Crystal & Symmetry & System & Theory & Remark & Result \\
\hline
anatase TiO$_{2}$:W (I41/amd) with W_Ti on 6.25% of Ti sites, 1.8×10²¹ cm⁻³ & - & periodic array of neutral dopants, at the undoped r2SCAN lattice, no spin-orbit coupling & LAK on r2SCAN geometries & the same calculation in HSE06 missed its lab check & electron optical mass parallel to c for the rigid-band host at equal carrier concentration 19.6 m0; conductivity effective mass perpendicular to c (pristine host, rigid-band model, same electron density) 1.03 m0 \\
B diffusion along the Σ3 (112)[1-10] symmetric tilt grain boundary in fcc Ir & - & - & PBEsol & the same calculation in r2SCAN missed its lab check & E$_{segr}$ vs the solute in its ground-state site in bulk Ir (<0 = bound) -1.73 eV \\
Re & P6$_{3}$/mmc & cleavage fracture on (10$\bar{1}$1) planes & r2SCAN & this method missed its lab check; in r2SCAN the structure is unstable, or nearly so, even before it's strained; leaves out plastic flow and lattice trapping & lowest mode-I Griffith critical stress intensity K$_{G}$ among all crack-front directions 1.86 MPa m^0.5; maximum Griffith mode-I fracture toughness over crack-front directions 1.93 MPa m^0.5 \\
a Ga vacancy with added H near the interface of Al2O3 on GaN(0001) & - & 3.4 Å into the GaN from interface 1, the Ga face, (0001), of GaN against Al2O3 & r2SCAN & one site in one model; the defect moves or rebonds away from this site; this method missed its lab check & N–H interatomic distance, q = +3 1.039 angstrom; harmonic N–H stretching wavenumber in charge state +3 2959 cm-1; N-H stretching-mode wavenumber including anharmonicity, charge state +3 2558 cm-1; N-D stretch frequency in the harmonic approximation, charge state +3 2162 cm-1; anharmonically corrected N-D stretch wavenumber for charge state +3 1958 cm-1 \\
SnF4(001) & - & reaction Sn* + 4 F* + 4 CF3COOH(g) → Sn vacancy + Sn(CF3COO)4(g) + 4 HF(g) at a top Sn atom (originally bonded to 6 F), 1.65 nm² cell & HSE06-D3(BJ)//r2SCAN+rVV10 & r2SCAN+rVV10 missed its lab check on which materials etch & overall reaction energy, normalized per atom removed 3.95 eV \\
β-Ga2O3 & C2/m & Ca on Ga's site next to Zr on Ga's site, charge +1, spin 1/2, on the Ga site with 6 O at a mean 2.00 Å and the Ga site with 6 O at a mean 2.00 Å, about C1 symmetry, nucleus: Zr with 6 O at 1.96 to 2.18 Å, part of the defect, 5.15 Å from the atom with the most spin & DD-PBE0 on HSE06 geometries & the isotropic part lacks core polarization & ⁹¹Zr dipolar hyperfine term T (A∥ = a$_{iso}$ + 2T) -0.04 MHz \\
single Cu adatom on monolayer h-BN under 3% of biaxial tension & - & - & r2SCAN+rVV10 & - & shortest interatomic distance to B at the top of the lowest hopping barrier 2.20 angstrom; height above the topmost atom of the clean surface at the saddle point of the lowest-barrier hop 2.16 angstrom; net atomic charge from Bader analysis at the saddle of the easiest hop 0.04 e; magnitude of the Hirshfeld atomic spin population N↑ − N↓ of the adatom at the easiest hop's saddle point 0.78 μB \\
gallium nitride (GaN) & - & bismuth-on-gallium substitution, charge +2 & PBEsol & from a small supercell, whose images affect the defect strongly & Bi–N distance to the 3 nearest N neighbors 2.11 angstrom; Bi–N bond-stretching force constant (3 nearest N neighbours) 13.3 eV/Å²; 4th shortest Bi–N interatomic distance 2.12 angstrom; Bi–N stretching force constant for the 4th nearest N atom 12.1 eV/Å² \\
breaking of the Mo-O bond in a cluster model of MoO$_{3}$, MoO$_{2}$(OH)-OMoO$_{2}$OH, on reaction with NH$_{3}$ in the aqueous phase & - & 3 further explicit waters, etchant at 1 mol/L, a path on which the metal first binds the new group & LC-ωPBE-D3(BJ)/SMD//B3LYP-D4 & this method missed its lab check; the change with temperature is unreliable; B3LYP-D4 and ωB97M-V disagree, so the saddle may be misplaced; the metal has fewer neighbors than in many solids, so may react far more easily than its film; the metal may hold too few waters; ωB97M-V's barriers on metals are below measured ones; forms with a further bridge, which can be much lower, were left out & log10 of the per-bond transition state theory rate in s⁻¹ at 80 °C in 1 M etchant 3.0 \\
α-MoTe$_{2}$ & - & palladium-on-molybdenum substitution & DD-RSH-CAM & this charge state isn't settled & d$_{min}$(Pd–Te), q = +2 2.67 angstrom; off-center distance of the Pd dopant, charge state +2 0.30 angstrom; d$_{min}$(Pd–Te), q = +1 2.67 angstrom; off-center distance of the Pd dopant, charge state +1 0.28 angstrom; d$_{min}$(Pd–Te), q = 0 2.68 angstrom; off-center distance of the Pd dopant, charge state 0 0.02 angstrom \\
stepwise complex formation reaction [HfCl$_{2}$(H$_{2}$O)$_{5}$]²⁺ + Cl⁻ ⇌ [HfCl$_{3}$(H$_{2}$O)$_{4}$]⁺ + H$_{2}$O in aqueous medium & - & - & ωB97M-V/SMD//B3LYP-D4 with 12 explicit outer waters & this method missed its lab check; the method's mean absolute error on like measurements is 2.5 log units & log K for binding at 25 °C -2.7; standard Gibbs free energy of reaction at 25 °C 15.4 kJ/mol \\
HBr/SnO$_{2}$(110) (rutile, 4.7 molecules nm⁻² adsorbed on the clean surface) & - & 1.29 nm² cell & r2SCAN+rVV10 & from a provisional projection; sensitive to the slab's thickness & mean H-O ICOHP for added hydrogen bonded to 1 O -8.84 eV; mean BO(H–O) by ICOBI, added H bonded to 1 O 0.72 \\
niobium boride (NbB$_{2}$) & P6/mmm & vacancy-assisted titanium migration, on Nb's site, paired with a vacancy of Nb & RPBE on r2SCAN geometries & the same calculation in r2SCAN missed its lab check & activation energy for diffusion with a frozen-in vacancy concentration 5.94 eV \\
solid Mn(C13H9)(CO)3 (C13H9 has SMILES c1ccc2c(c1)cc1cccc[c-]12) & - & molecular crystal, space group P212121, 8 formula units per primitive cell & rev-vdW-DF2 & this method missed its lab check on differences between like compounds; this functional's sublimation energies depend on the pseudopotentials & ΔE$_{sub}$ (static, no vibrations) 109.6 kJ/mol; enthalpy of sublimation at 298 K, estimated as the static sublimation energy minus 2RT 104.7 kJ/mol; cohesive energy of the crystal relative to unrelaxed molecules 112.2 kJ/mol; ΔE$_{intra}$ (crystal conformation → relaxed gas-phase conformation) -2.6 kJ/mol \\
4H-SiC & - & defect pair of an aluminum-on-silicon substitution and a silicon-on-carbon antisite defect, on the quasi-cubic site of C and the quasi-cubic site of Si, net spin 1 μB at charge 0 and 0 μB at charge -1 & HISS & the pair isn't bound at some charges; such values missed their lab check & vertical optical emission energy, conduction band to defect, charge 0 before capture 1.46 eV; vertical excitation energy from the defect level to the CBM, initial charge state -1 2.42 eV; vertical luminescence energy for valence-band hole capture, initial defect charge -1 1.26 eV; E$_{opt}$ (vertical), hole photoionization to the valence band from charge 0 2.22 eV \\
the gas-phase ligand exchange YCl3 + SiH2I2 → YCl2I + SiH2ClI & - & - & transition-state theory with Eckart tunneling on CCSD(T)//ωB97X-D3(BJ) & not checked against measurements; its basis overbinds saddles with such heavy atoms, so the barrier is probably too low & log10(k$_{∞}$/cm³ molecule⁻¹ s⁻¹) at 100 °C -16.5; log10(k$_{∞}$/cm³ molecule⁻¹ s⁻¹) at 200 °C -16.2; log10(k$_{∞}$/cm³ molecule⁻¹ s⁻¹) at 300 °C -16.0; log10(k$_{∞}$/cm³ molecule⁻¹ s⁻¹) at 400 °C -15.8 \\